Computed values

| crystal | symmetry | system | method | work function [eV] |
|---|---|---|---|---|
| BaCuGa2 | Cmcm | (001) surface, 14.2 Å film | EV93 | 2.62 |